CdIn4Br6 (P4/mnc) by r2SCAN+rVV10 => averaged Cd self-IFC 74 N/m, averaged In self-IFC 22 N/m, averaged Br self-IFC 38 N/m
AgMg2F5 (Cmcm) by r²SCAN => averaged Ag self-IFC 68 N/m, averaged Mg self-IFC 189 N/m, averaged F self-IFC 112 N/m